SevenNet-0 (machine-learned potential) predicts that the ordered Cd0.4Hg0.2Zn0.4S (010) surface [Cm] (7.9 Å film) has a surface energy of 0.32 J/m2.

r2SCAN+rVV10 predicts that a neutral boron interstitial in Al6Co5Fe [Cmmm] (36-atom cell) has a density of states within about 0.4 eV of the Fermi level of 0.296 states/eV per atom.